{"formula": "vacancy on an O site with H incorporated, near the interface of SiO₂ on Si(001) (structure model 3)", "case": "at a depth of 0.3 Å in the Si from interface 1", "xc": "HISS", "remark": "one site in one model; the same calculation in HSE06 missed its lab check", "+1/-1 trap level above the silicon valence band edge [eV]": 1.03}
{"formula": "O vacancy close to the Si(001)/HfSiO₄ interface", "case": "amorphous HfSiO₄ side, 5.6 Å from Si/HfSiO₄ interface 1 at the upper Si(001) face, site with 1 Hf and 1 Si as bonded neighbors", "xc": "TASK", "remark": "one site in one model; one charge is only metastable; the same calculation in HSE06 missed its lab check", "+1/0 trap level above the silicon valence band edge [eV]": -0.58}